At the DFT-r2SCAN level, Pb3Se3SnTe (Amm2, No. 38) shows a longest distance from Sn to its first shell of neighbours of 3.150 Å.
According to DFT-r2SCAN, NbSn2 (Fddd, No. 70) (at 3 GPa) has a longest distance from Sn to its first shell of neighbours of 3.622 Å and a change in volume of -2.666 %.
According to DFT-r2SCAN, Ge3Si4Sn (Pmm2, No. 25) (+4.5% biaxial strain in the (010) plane) has a longest distance from Sn to its first shell of neighbours of 2.624 Å and a strain normal to the (010) plane of -1.534 %.
According to DFT-r2SCAN, Se4SnTa2 (Imm2, No. 44) has a longest distance from Sn to its first shell of neighbours of 3.456 Å.
According to DFT-HSE06, Cd2Cu4S2Se6SiSn (Cm, No. 8) (+2% uniaxial strain along [001]) has a longest distance from Sn to its first shell of neighbours of 2.539 Å and a mean transverse strain of -0.677 %.
At the DFT-r2SCAN level, CdPb2SnTe4 (Cccm, No. 66) shows a longest distance from Sn to its first shell of neighbours of 3.190 Å.
At the DFT-HSE06 level, Ag4O8SiSnZn2 (P1, No. 1) shows a longest distance from Sn to its first shell of neighbours of 1.956 Å.